Computed values

According to LDA, monoclinic Mg₄CdHgO₆ (P2/m, #10) has an average of the 6 shortest interatomic distances from the Hg site of 2.374 Å.